formula & symmetry & method & remark & largest spin moment on one atom [μB] \\
\hline
Ho2O3 & P-3m1 & r2SCAN meta-GGA & not the ground state & 3.894 \\
Gd2S3 & Pnma & r2SCAN meta-GGA & - & 6.765 \\